When an As_O center in α-aluminium oxide (total magnetic moment 0 μB for q = +3 and 1 μB for q = +2, metastable configuration at q = +2) is calculated with DD-r2SCAN (remark: it has rearranged away from the named sites; one charge is never the lowest (negative U)), the (3+/2+) CTL above the VBM is 5.52 eV and the (3+/2+) CTL below the CBM is 4.63 eV. When an O atom (neighbours Ga at 1.83 Å (which has 4 O), Ga at 1.89 Å (4 O), In at 2.16 Å (4 O)) in a-In-Ga-O (cation ratio In:Ga = 1:2) (defect-free, melt-quenched sample 4) is calculated with r²SCAN (remark: not checked against measurements; a learned potential made the glass), the O 1s BE shift (initial state only) vs. mean O BE of the defect-free film is 0.65 eV. We ran HSE06 on the (C_O–Zr_Hf) defect complex in ferroelectric orthorhombic hafnium dioxide (charge -1, spin 1/2, on the O site with 4 Hf at a mean 2.18 Å, about C1 symmetry, nucleus: O with 3 Hf at 2.14 to 2.22 Å and 1 Zr at 2.27 Å, 2.53 Å from the atom with the most spin) (remark: this charge is never the stable one; the electron may be partly the host's own) and found that its integrated p spin density inside the atomic PAW sphere is 0.041 electrons. We ran PBEsol on rescaled r2SCAN geometries on the Si-F pair (Si on Ru's site and F off-centre on a vacant Ru site) in Ru [P63/mmc] (96-site supercell, 2.38 Å apart, on lattice sites 2.65 Å apart, sharing no host neighbours, F beside 2 Ru) (remark: the same calculation in r2SCAN missed its lab check on indium's pairs in Cu and Ag; may include binding to the vacancy beside F; the interaction reaches far, so further shells and periodic images may matter) and found that its binding energy of the complex (positive if association is favoured) is 0.454 eV. When RhCl(CO)₂(ads) → Rh(CO)₂(ads) + Cl(ads) on Si-terminated RhSi(011), MnP structure with axes b < a < c, at an H precoverage of 12.6 nm⁻² (A = 1.58 nm²) is calculated with r2SCAN+rVV10//rev-vdW-DF2 (remark: the same calculation in rev-vdW-DF2 missed its lab check on clean surfaces' barriers; the layer rearranges into a higher form than its reference, and a lower one may exist), the ETS − E(gas-phase reactant) is -2.05 eV and the transition-state energy relative to that on the clean surface, both referenced to the gas phase is 1.56 eV. We ran r2SCAN with half a core hole on a hydroxyl's O at interstitial H (charge +1) in amorphous phase of In-Ga-Zn-O with 2:2:1 cation stoichiometry (remark: such values missed their lab check; a learned potential made the glass; some sites include a lasting rearrangement of the glass) and found that its O K-edge absorption onset averaged over the 3 sites bonded to 2 In and 1 Ga (0.25 Mb threshold, 1 eV broadening, calibrated to the measured ZnO peak) is 533.83 eV, its O K-edge absorption onset averaged over the 4 sites bonded to 2 In and 1 Zn (0.25 Mb threshold, 1 eV broadening, calibrated to the measured ZnO peak) is 533.37 eV, its O K-edge XAS onset energy averaged over the 4 sites coordinated by 3 In (at a cross section of 0.25 Mb, broadened by 1 eV, aligned to the experimental ZnO peak) is 532.92 eV, its O K-edge absorption onset averaged over the 5 sites bonded to 1 In and 1 Ga (0.25 Mb threshold, 1 eV broadening, calibrated to the measured ZnO peak) is 533.60 eV, its mean O K-edge absorption onset over the 4 sites bonded to 1 In, 1 Ga and 1 Zn (cross-section threshold 0.25 Mb, 1 eV broadening, calibrated to the measured ZnO peak) is 534.16 eV and its O K-edge absorption onset averaged over the 3 sites bonded to 1 In and 1 Zn (0.25 Mb threshold, 1 eV broadening, calibrated to the measured ZnO peak) is 533.17 eV. We ran binary-encounter-Bethe (BEB) theory on G0W0 levels//ωB97X-D3(BJ) on gaseous Sn(SiCl3)Cl3 (name: trichloro(trichlorosilyl)tin) (remark: not checked against measurements) and found that its total electron-impact ionization cross section at 100 eV is 24.5 Å², its total electron-impact ionization cross section at 200 eV is 18.7 Å², its total electron-impact ionization cross section at 500 eV is 10.6 Å² and its total electron-impact ionization cross section at 1000 eV is 6.30 Å². When vanadium at the In position in cubic indium sesquioxide (charge 0, spin 1, on the In site with 6 O at a mean 2.19 Å, about C2 symmetry, nucleus: In with 6 O at 2.18 to 2.22 Å, 3.8 Å from the atom with the most spin, mean of 2 alike) is calculated with DD-PBE0 on HSE06 geometries (remark: the isotropic part lacks core polarization), the A_iso(¹¹⁵In) is 8.44 MHz and the axial hyperfine parameter b for indium-115 (with A∥ = a + 2b) is 0.47 MHz. When the etch step (*Si)(*SiH)2Si• + FNO(g) → (*Si)(*SiH)2SiF + NO(g) (the dangling bond taking F from FNO) on H-terminated Si(110) (one H per surface Si atom) (in-plane cell area of 1.25 nm²) is calculated with r2SCAN+rVV10 (remark: this method missed its lab check on barriers; other bonds change too; semilocal DFT tends to lower or remove radicals' barriers), the transition-state energy minus the sum of the isolated reactant energies is -1.17 eV. We ran HSE06 on substitutional F on the O site in amorphous Ga-Zn-O (Ga:Zn = 2:1) (averaged over 3 sites where the replaced O was coordinated by 2 Ga and 2 Zn) (remark: a learned potential made the glass; not checked against measurements) and found that its (+/-) CTL below the CBM is -0.45 eV. We ran r2SCAN on HSE06 geometries on the (Sc_Al–Ti_Al) defect complex in wurtzite aluminium nitride (charge -1, spin 1, about Cs symmetry, nucleus: N with 2 Al at 1.81 Å, 1 Ti at 2.03 Å and 1 Sc at 2.05 Å, 2.03 Å from the atom with the most spin) and found that its ¹⁴N NQCC is 0.70 MHz and its spin density integrated over the atom's Voronoi cell is 0.054 electrons. When an O vacancy holding one H in amorphous In-Ga oxide (In:Ga = 1:5) (mean over 10 sites with 3 Ga around the site) is calculated with HSE06 (remark: a learned potential made the glass; not checked against measurements), the minimum barrier for a single hop converting M–H to hydroxyl, q = +1 is 1.28 eV. When a Ga atom (neighbours O at 1.89 and 1.92 Å; H at 1.58 Å; nearest metal Ga at 3.03 Å; 1.2 Å from the defect) with the most spin in its sphere at an O vacancy with one H 2.1 Å away (charge 0; as H on metal; the missing O was bonded to 2 Ga; the metals nearest to the vacant site are Ga at 1.2 Å, Ga at 2.2 Å, Ga at 3.2 Å, Ga at 3.5 Å and Ga at 3.5 Å) in a-Ga₂O₃ is calculated with HSE06 on r2SCAN geometries (remark: not checked against measurements; a learned potential made the glass; this method's Ga and In couplings were 30 to 70% too small in two measured radicals; the isotropic part lacks core polarization; this form is never the stable one in HSE06), the ⁶⁹Ga isotropic HFC constant is 1512 MHz, the ⁶⁹Ga principal hyperfine coupling (smallest in magnitude) is 1408 MHz, the principal ⁶⁹Ga HFCC (middle in magnitude) is 1415 MHz and the largest-magnitude principal value of the ⁶⁹Ga hyperfine tensor is 1713 MHz. We ran r2SCAN+rVV10 on Hf(NMe2)4 adsorbed on 4H-SiC(000-1), with one H on each top C atom (coverage 1.02 per nm², intact) and found that its adsorbate charge state from Bader charge analysis (net charge, electron gain negative) is 0.00 e and its adsorption-induced vacuum level shift is -0.01 eV. When an O atom (bonded to 3 In and 1 Ga at 2.10 to 2.22 Å) in a-In-Ga-O (cation ratio In:Ga = 2:1) (defect-free, melt-quenched sample 5) is calculated with r²SCAN (remark: such values missed their lab check; a learned potential made the glass), the ¹⁷O QCC (C_Q) is -2.29 MHz and the asymmetry ηQ of the quadrupole coupling tensor is 0.80. When H absorbed interstitially just beneath the CoSi₂(110) surface with Co/Si termination (least strongly bound atom of the H adlayer (9.9 nm⁻², 8 per cell), lowest-energy site at a depth of up to 2.15 Å, other adatoms remaining on the surface) is calculated with rev-vdW-DF2 (remark: this method missed its lab check on pure metals; reference state: metastable, as a structure with another adatom moved lies lower), the energy with respect to surface-adsorbed H is 1.19 eV.